According to r2SCAN+rVV10, acetic acid adsorbed on bare Pt(111) surface (1.07 nm² supercell) (remark: its electronic state is in doubt) has a shortest O–Pt distance between the molecule and the surface (O in the molecule, Pt in the surface) of 2.16 angstrom, a maximum relative elongation of the molecule's O–H bonds on adsorption of 3 % and a total Bader charge of the adsorbed molecule of 0.08 e.